Calculated properties

We ran hybrid DFT (HSE06) on Cs4Na2Li2TeSe3 in Fmm2 (under 3 GPa pressure) and found that its longest Se–neighbour distance in the first coordination sphere is 2.790 Å and its (V − V0)/V0 is -11.62 %.

We ran HISS on CaMgRh2O2 in Fmmm and found that its computed electronic band gap is 0.00 eV.

When ordered Mo0.5W0.5 in Amm2 is calculated with EAM (force field), the atomic volume is 15.8 Å³/atom.

We ran PET-MAD-S 1.6 (machine-learned potential) on BaCaCdAs2 in Cmc21 and found that its lowest zone-center optical phonon frequency (negative if imaginary) is 57.45 cm-1, its mean phonon thermal conductivity κph at a temperature of 300 K is 1.739 W/(m·K) and its directionally averaged lattice thermal conductivity at 300 K without isotope scattering is 1.747 W/(m·K).

When LaRu2B2 in I4/mmm is calculated with DFT (PBEsol), the computed electronic band gap is 0.00 eV.

We ran DFT (r2SCAN) on W3MoSe4Te4 in Pmm2 (remark: doubtful: it includes the strain energy of another functional's geometry) and found that its formation energy from the elements is -0.38 eV/atom.

When Li2MgGeSe3S in P1 is calculated with r2SCAN+SOC, the ΔE_mix vs. I-4 Li2MgGeS4 and I-4 Li2MgGeSe4 is 2.636 meV per atom.

We ran DFT (PBEsol) on Ag2GaBSe2S2 in C2 and found that its average high-frequency dielectric constant is 8.769 and its mean long-wavelength refractive index is 2.961.